formula, case, theory, remark, "adsorption energy with surface reaction, referenced to the gas-phase molecule (exothermic negative) [eV]"
"aminated m-HfO2(001) (3.8 bridging NH2, 3.8 bridging OH per nm²) with adsorbed Cl2", "coverage 0.95 per nm², reacted: split into Cl (on Hf) and Cl (on N), 1 Cl-Cl bond opened", rev-vdW-DF2//r2SCAN+rVV10, "not checked against measurements; the surface is metastable, as it has a lower form; other products may be lower", -1.19